DFT results

Calculations on magnesium fluorozirconate (MgZrF$_6$) (#123) (ordering with P4/mmm symmetry, 67% of pairs unlike) with AM05 (remark: doubtful: it includes the strain energy of another functional's geometry) yield an energy relative to the ordered Fm$\bar{3}$m structure of 80.36 meV/atom.